ωB97M-V/SMD//B3LYP-D4 gives zinc–oxygen bond breaking in Zn(OH)(H2O)2–OZn(OH)(H2O)2 on reaction with HBr in water (cluster model of an oxide of indium, gallium, zinc or tin, for example IGZO or ITO) (3 further explicit waters, etchant at 1 mol/L, its parts already together, a path on which the metal first binds the new group) (remark: this method missed its lab check; the change with temperature is unreliable; the metal has fewer neighbors than in many solids, so may react far more easily than its film; the metal may hold too few waters; ωB97M-V's barriers on metals are below measured ones; forms with a further bridge, which can be much lower, were left out) a Gibbs free energy of activation ΔG‡ at 80 °C for the greatest climb from the reactants or any previously reached minimum of 46.3 kJ/mol and a log10 of the per-bond transition state theory rate in s⁻¹ at 80 °C with 1 M preformed etchant complex of 6.0.
ωB97M-V/SMD//B3LYP-D4 gives the breaking of the Si–H bond in SiH3-H by aqueous NH2O⁻ (3 further explicit waters, etchant at 1 mol/L, associative path) (remark: this method missed its lab check; the change with temperature is unreliable) a Gibbs free energy of activation ΔG‡ at 80 °C for the greatest climb from the reactants or any previously reached minimum of 76.1 kJ/mol and a log10 of the Eyring rate constant per bond (s⁻¹) at 80 °C and 1 M etchant of 1.6.